Calculated properties

Formula & Symmetry & System & Functional & Remark & Result \\
\hline
amorphous indium gallium oxide with an atomic In:Ga ratio of 1:1 & - & 14 non-hydroxyl O atoms (those within 4 Å of the defect) at interstitial H (charge +1; as a hydroxyl; nearest metals Ga at 2.3 Å, Ga at 2.5 Å, In at 2.7 Å, In at 2.8 Å and Ga at 3.3 Å) & r2SCAN & not checked against measurements; a learned potential made the glass; includes a lasting rearrangement of the glass; without the cell's charged background, about 0.2 eV higher per unit of positive charge & mean O 1s ΔBE (initial state, same atoms, defective minus defect-free) 0.11 eV \\
S_Si–H complex near the SiO2/Si(001) interface (model 3) & - & 3.7 Å into the Si from interface 1 & r2SCAN & one site in one model; this method missed its lab check & r(Si-H) at charge +1 1.474 angstrom; harmonic Si-H bond-stretching frequency, q = +1 2260 cm^-1; anharmonic silicon-hydrogen stretching wavenumber, charge +1 2189 cm^-1; harmonic ν(Si-D) at q = +1 1626 cm^-1; Si-D stretch frequency including anharmonicity, defect charge +1 1589 cm^-1 \\
Si(CH3)3 + NH3 abstraction channel of the gas-phase SiH(CH3)3 + NH2 reaction & - & - & transition-state theory with Eckart tunneling on ωB97M-V//ωB97X-D3(BJ) & - & log10 P_rxn (per collision, T = 100 °C, high-pressure limit) -5.3; log10 P_rxn (per collision, T = 200 °C, high-pressure limit) -4.8; log10 P_rxn (per collision, T = 300 °C, high-pressure limit) -4.5; log10 P_rxn (per collision, T = 400 °C, high-pressure limit) -4.2 \\
amorphous gallium zinc oxide with an atomic Ga:Zn ratio of 2:1 & - & Ga atom (bonded to 4 O; 1.96 Å from the defect) at an O vacancy with one H 3.4 Å away (charge +1; as H on metal; the missing O was bonded to 2 Ga and 1 Zn; the metals nearest to the vacant site are Ga at 1.7 Å, Ga at 2.0 Å, Zn at 2.1 Å, Ga at 3.3 Å and Zn at 3.4 Å) & HSE06 on r2SCAN geometries & such values missed their lab check; a learned potential made the glass & quadrupole interaction constant C_Q of the ⁷¹Ga nucleus -16.6 MHz \\
amorphous indium gallium oxide with an atomic In:Ga ratio of 1:2 & - & O atom (neighbours Ga at 1.91 Å (which has 5 O), Ga at 1.93 Å (4 O), In at 2.21 Å (6 O), In at 2.35 Å (5 O); 2.06 Å from the defect) at an O vacancy (charge +2; the missing O was bonded to 1 In and 2 Ga; nearest metals In at 1.9 Å, Ga at 2.0 Å, Ga at 2.1 Å, In at 3.3 Å and In at 3.4 Å), 1 eV broadening, energy scale calibrated to ZnO's measured peak & LAK with a full core hole on r2SCAN geometries & such values missed their lab check; a learned potential made the glass; includes a lasting rearrangement of the glass & O K-edge onset energy (σ = 0.25 Mb) 532.56 eV; spectral centroid E_c of the oxygen K-edge absorption in the range 528 to 548 eV 538.59 eV; E_peak (O K-edge XAS, peak 1 of 2) 534.6 eV; photon energy of O K-edge absorption peak 2 of 2 536.7 eV \\
reaction TiCpCl3* → TiCpCl2* + Cl* on Si-terminated C54-TiSi2(111) precovered with 3.3 (Cp) per nm² & - & 1.82 nm² cell & RPBE//rev-vdW-DF2 & only an estimate, as no saddle converged; the reactant is unbound in this method, so this means little & activation barrier relative to the adsorbed reactant 0.54 eV \\
α-cristobalite SiO2(101) with 4.9 single silanols per nm² & - & band of the skeletal bend at Mo bonded to five C and O (mixed with the skeletal bend at C bonded to Mo and O; 2 modes per cell) at the reacting site after the step Mo(CO)6 → Mo(CO)5* + CO, 1.6 nm² cell & r2SCAN+rVV10 & such values missed their lab check in r2SCAN+rVV10; the product may have lower forms & harmonic wave number of the lowest-energy mode in the band 614 cm^-1; max. harmonic freq. in the band 644 cm^-1 \\
CHOH adsorbed on the Rh(111) surface with 1.9 preadsorbed acetylacetonate ligands per nm² & - & 1.57 nm² cell, acac: acetylacetonate & optB88-vdW//rev-vdW-DF2 & the same calculation in rev-vdW-DF2 missed its lab check on clean surfaces & formation energy w.r.t. CH4(g) + H2O(g) + H2(g) 1.07 eV \\
rearranged form of bare monoclinic ZrO2(001), after replacing 8.4 O per nm² by S & - & 1.07 nm² cell & r2SCAN+rVV10 & a rebuilt layer, which a real surface needn't reach & pre-modification mean Bader charge of surface Zr that becomes bonded to 2 added S 2.61 e; q_Zr from Bader analysis, averaged over surface Zr with 2 bonded added S, after modification 2.45 e; mean interatomic distance, prior to modification, along the Zr–O back bonds that stay intact, for surface Zr binding 2 added S 2.190 angstrom; avg. Zr-O back bond length, modified surface, intact bonds, surface Zr with 2 added S 2.215 angstrom \\
ordered Hf0.5Zr0.5O2 & Pc, #7 & point defect Co_Hf, polar orthorhombic phase, Hf and Zr in alternate (001) planes, charge +1, spin 1, about C1 symmetry, nucleus: O with 1 Co at 1.94 Å, 1 Hf at 2.07 Å and 1 Zr at 2.20 Å, 1.94 Å from the atom with the most spin & r2SCAN on HSE06 geometries & a lower, rearranged state exists; the ground state is unsure; in a test radical the isotropic part was over 25% off the all-electron value & a_iso(¹⁷O) -8.40 MHz; ¹⁷O dipolar hyperfine coupling T (A∥ = a_iso + 2T) -8.13 MHz \\
rock salt AlN with Li on 8.33% of the cation sites and Hf on 16.7% of the cation sites & - & stress-free, one quasi-random Al36Hf8Li4N48 cell & r2SCAN+rVV10 & - & volume per cation site 18.11 Å^3 \\
amorphous In-Ga-Zn oxide (In:Ga:Zn = 2:1:3) & - & 13 non-hydroxyl O atoms (those within 4 Å of the defect) at interstitial H (charge +1; as a hydroxyl; nearest metals Zn at 2.4 Å, Zn at 2.5 Å, In at 2.5 Å, Ga at 2.7 Å and In at 2.7 Å) & r2SCAN & not checked against measurements; a learned potential made the glass; includes a lasting rearrangement of the glass; without the cell's charged background, about 0.2 eV higher per unit of positive charge & mean O 1s ΔBE (initial state, same atoms, defective minus defect-free) 0.06 eV \\
exit-channel complex of the gas-phase RuCl2(CO)3 + Al(CH3)3 → Ru(CH3)Cl(CO)3 + Al(CH3)2Cl ligand exchange & - & singlet & ωB97X-D3(BJ) & - & entropy difference ΔS vs. free reactants (298 K, 1 bar) -197.4 J/(mol K); d(Cl–Al) of the additional bond between the reactants 2.28 angstrom; Mayer bond order of the extra chlorine–aluminum bond connecting the two reactant fragments 0.64; Hirshfeld charge of the first reactant fragment 0.15 e \\
tantalum nitride & P-6m2, #187 & point defect P_i, most stable site, P takes a site of N and pushes that atom out, P next to 1 N and 6 Ta, host N displaced off the lattice sites, P taken from PH3 with release of H2 & RPBE on rescaled r2SCAN geometries & not checked against measurements; the small cell strains the interstitial, raising its energy & E_sol (no ZPE) 6.83 eV; heat of solution with the ZPE correction calculated in r2SCAN 6.70 eV \\
hydroxylated β-Ga2O3(010), with 5.8 terminal OH and 5.8 bridging OH per nm² & - & reaction O-H* + In(acac)3 → O-In(acac)2* + Hacac (first ligand exchange), 1.37 nm² cell & ωB97M-V//r2SCAN+rVV10 & not checked against measurements; a bond of the adsorbed molecule has already changed & reactant adsorption energy (negative if bound) -2.48 eV \\
HF2⁻-induced splitting of Hf(OH)3-OHf(OH)3 (HfO2 model cluster) at its Hf–O bond under aqueous conditions & - & no further explicit waters, etchant at 1 mol/L, a path on which the metal first binds the new group & r2SCAN-D4/SMD//B3LYP-D4 & this method missed its lab check; includes the metal's uptake of water; the metal may hold too few waters; with so few waters the separated reactants lie too high, so the etchant seems too reactive; forms with a further bridge, which can be much lower, were left out & G_rel(TS2) at 25 °C (Hf–F bond making, isolated reactants = 0) -45.9 kJ mol⁻¹; ΔG of the second intermediate vs. separated reactants (bond intact, new ligand other than H2O on the metal, 25 °C) -120.7 kJ mol⁻¹; ΔG(TS3, H transfer) vs. separated reactants at 25 °C -75.8 kJ mol⁻¹ \\
amorphous Si3N4 with 4.3 F and 4.3 NH per nm² & - & intact adsorbed HNMe2, coverage 0.86 per nm² & r2SCAN on r2SCAN+rVV10 geometries & one small patch, and a learned potential made the glass; the surface is metastable, as it has a lower form & adsorbate-induced vacuum level shift relative to the adsorbate-free surface -0.76 eV \\
amorphous Ga-Zn oxide (Ga:Zn = 1:1) & - & Zn atom (bonded to 4 O; 1.83 Å from the defect) at an O vacancy (charge +2; the missing O was bonded to 2 Ga and 1 Zn; nearest metals Zn at 1.8 Å, Ga at 2.0 Å, Ga at 2.4 Å, Ga at 3.0 Å and Zn at 3.2 Å) & r2SCAN & not checked against measurements; a learned potential made the glass; without the cell's charged background, about 0.2 eV higher per unit of positive charge; with the core hole its sign may differ & initial-state chemical shift of the Zn 1s binding energy from its mean in the defect-free film 0.34 eV; Zn 1s BE shift (initial state only, same atom, defective minus pristine) 0.23 eV \\
the reaction Al(CH3O)* → Al* + CH3O* on Al-terminated D023-ZrAl3(110) & - & - & harmonic transition-state theory on optB88-vdW//rev-vdW-DF2 & the same calculation in rev-vdW-DF2 missed its lab check on barriers; the barrier may be far too high, as the top wasn't joined to the reactant; no saddle, as the path falls straight to the products & base-10 logarithm of the forward reaction rate constant in s⁻¹ at 200 °C 10.3; base-10 logarithm of the forward reaction rate constant in s⁻¹ at 300 °C 10.7; base-10 logarithm of the forward reaction rate constant in s⁻¹ at 400 °C 11.1; log10 of the reverse rate constant in s⁻¹ at 300 °C, per site at unit coverages 6.6 \\
Ti at the coincidence interface of Rh(111) with N-terminated WC-type TaN(0001) & - & substituting on the most compressed Rh site, one solute atom per 1.00 nm², matched at 16:13 surface cells, rotated by 13.9°, TaN strained by 1.5% and 1.5% & r2SCAN & not checked against measurements; an idealized interface, with no sites tried inside the TaN & energy of the segregated solute minus that of the solute on a substitutional site in bulk Rh -0.24 eV \\
(110) surface of MgF2 & - & reaction Mg(THF)* + THF(g) → Mg(THF)2* at a top Mg atom (originally bonded to 5 F), 1.58 nm² cell & r2SCAN+rVV10 & not checked against measurements; a state may be metastable & reaction energy of ligand uptake 0.22 eV \\
4H-SiC & P63mc & Si on C's site next to vanadium (V, which isn't a vacancy) on Si's site, 4H polytype, charge +2, spin 1/2, on the hexagonal site of C and the hexagonal site of Si, about Cs symmetry, nucleus: Si with 4 C at 1.86 to 1.93 Å and 1 V at 2.64 Å, 2.64 Å from the atom with the most spin & HSE06 & the isotropic part lacks core polarization & weakest principal silicon-29 hyperfine coupling -6.36 MHz; ²⁹Si A-tensor principal component of second-largest magnitude -7.23 MHz; ²⁹Si HF tensor principal value A_ii (largest in magnitude) -7.47 MHz \\
amorphous In-Ga-Zn oxide (In:Ga:Zn = 1:2:1) & - & 36 Ga atoms, defect-free, quenched sample 5 & r2SCAN & such values missed their lab check; a learned potential made the glass & mean absolute ⁷¹Ga quadrupolar coupling constant C_Q over all sites 17.1 MHz; mean absolute ⁷¹Ga C_Q of the 27 GaO4 sites 17.8 MHz; mean absolute ⁷¹Ga C_Q of the 9 GaO5 sites 15.1 MHz \\
reaction Ru(Me-amd)2(CO)2* → Ru(Me-amd)(CO)2* + Me-amd* on Ru(10-15) precovered with 5.9 NH per nm² & - & 1.69 nm² cell, Me-amd: N,N'-dimethylacetamidinate & rev-vdW-DF2 & this method missed its lab check on clean surfaces' barriers; the layer rearranges into a higher form than its reference, and a lower one may exist; the search may have missed a lower arrangement of the layer & activation barrier relative to the adsorbed reactant 0.31 eV; apparent activation energy relative to the gas-phase reactant -2.58 eV; transition-state energy relative to that on the clean surface, both referenced to the gas phase 2.95 eV \\
gaseous InCl2(NMe3) & - & name: dichloro(trimethylamine)indium & G0W0@ωB97X-D3(BJ)//ωB97X-D3(BJ) & not checked against measurements & E_B of occupied level 7 (numbered from the HOMO, degenerate levels grouped) 11.3 eV; E_B of occupied level 8 (numbered from the HOMO, degenerate levels grouped) 11.8 eV; E_B of occupied level 9 (numbered from the HOMO, degenerate levels grouped) 13.3 eV; E_B of occupied level 10 (numbered from the HOMO, degenerate levels grouped) 13.8 eV; E_B of occupied level 11 (numbered from the HOMO, degenerate levels grouped) 14.1 eV; E_B of occupied level 12 (numbered from the HOMO, degenerate levels grouped) 14.4 eV \\
amorphous In-Ga-Zn-O (In:Ga:Zn = 1:3:2) & - & Ga atom (bonded to 4 O; 3.04 Å from the defect) at an O vacancy (charge 0; the missing O was bonded to 1 In and 2 Ga; nearest metals Ga at 1.6 Å, Ga at 1.8 Å, In at 2.5 Å, Ga at 3.0 Å and Zn at 3.2 Å) & LAK on r2SCAN geometries & such values missed their lab check; a learned potential made the glass & quadrupole interaction constant C_Q of the ⁷¹Ga nucleus 18.6 MHz \\
cubic diamond (carbon) & - & point defect Ag_C, charge +1, spin 1, about C3v symmetry, nucleus: C with 4 C at 1.48 to 1.56 Å, 1.48 Å from the atom with the most spin, mean of 6 alike & HSE06 & - & carbon-13 contact hyperfine coupling -7.74 MHz; b(¹³C) (where A∥ = a + 2b) 0.84 MHz; Voronoi spin population of the atom 0.007 electrons; PAW-sphere s spin population of the atom -0.002 electrons; N_p↑ − N_p↓ in the atom's PAW sphere -0.006 electrons \\
amorphous indium zinc oxide with an atomic In:Zn ratio of 1:2 & - & O atom (neighbours Zn at 2.01 Å (which has 4 O), Zn at 2.03 Å (5 O), In at 2.05 Å (4 O), In at 2.25 Å (4 O); 2.44 Å from the defect) at an O vacancy (charge 0; the missing O was bonded to 4 In; nearest metals In at 1.7 Å, In at 1.8 Å, In at 2.5 Å, Zn at 2.9 Å and In at 2.9 Å), 1 eV broadening, energy scale calibrated to ZnO's measured peak & r2SCAN with half a core hole & not checked against measurements; a learned potential made the glass; includes a lasting rearrangement of the glass & σ_peak (O K-edge absorption, 1st of 4 peaks) 0.76 Mb; O K-edge absorption cross section at the 2nd of 4 peaks 0.80 Mb; maximum cross-section of the 3rd of 4 peaks in the O K-edge absorption spectrum 0.83 Mb; O K-edge absorption cross section at the 4th of 4 peaks 0.71 Mb \\
H interstitial near the o-HfO2(100)/a-Al2O3 interface & - & 6.3 Å into the orthorhombic HfO2 from interface 2, bonded to 1 O at charge +1, bonded to 2 Hf at charge -1 & r2SCAN & one site in one model; its depth differs with its charge; the same calculation in HSE06 missed its lab check & thermodynamic transition level (+1/-1) with respect to the valence band maximum of orthorhombic HfO2 3.20 eV \\
magnesium oxide & - & point defect Ni_Mg, charge +1, spin 1/2, about D4h symmetry, nucleus: Ni with 6 O at 1.94 to 2.13 Å, part of the defect and with the most spin & DD-PBE0 on HSE06 geometries & transition-metal guests' couplings missed their lab check; the orbital term is left out, and may be large & ⁶¹Ni anisotropic hyperfine coupling (A_∥ − A_iso)/2 -68.7 MHz \\
SiH2(NEt2)2 adsorbed on fluorinated bixbyite In2O3(111), with 3.4 bridging F per nm² & - & coverage 0.56 per nm², reacted: its Si on 1 O, rearranged, and in the adsorbate 1 Si-H bond opened and 1 N-H bond formed & RPBE-D3//r2SCAN+rVV10 & not checked against measurements; electrons probably enter the slab's conduction band, so it's sensitive to the cell and method; other products may be lower & reactive chemisorption energy, gas-phase reference (negative = exothermic) -2.68 eV \\
the reaction Rh(CH2CHCH2)(CO)2* → Rh(CH2CHCH)(CO)2* + H* on Al/Rh-terminated RhAl(110) precovered with 2.0 CH3CH(CH2)CH3 per nm² & - & 1.01 nm² cell & optB88-vdW//rev-vdW-DF2 & the same calculation in rev-vdW-DF2 missed its lab check on clean surfaces' barriers; the barrier may be too high, as the path starts above the reactants' lowest state & apparent activation energy relative to the gas-phase reactant -2.02 eV; transition-state energy relative to that on the clean surface, both referenced to the gas phase -0.32 eV \\